cubic iridium (Fm-3m), randomly distributed Si_Ir substitutional defects, 12.0 for every 100 atomic sites of the perfect crystal by DFT (PBEsol) → RMS atomic displacement from lattice sites 0.12 Å, largest principal strain against the perfect crystal at equal volume (in any cell, uncertain by up to 2 points) 0.7 %
TiCl3 adsorbed on the Si-terminated TiSi(210) surface (b < c < a) by detailed balance with unit sticking on rev-vdW-DF2 (remark: this method missed its lab check on binding energies) → log10(kd/s⁻¹) for desorption at 200 °C -15.2, log10(kd/s⁻¹) for desorption at 300 °C -9.4, log10(kd/s⁻¹) for desorption at 400 °C -5.4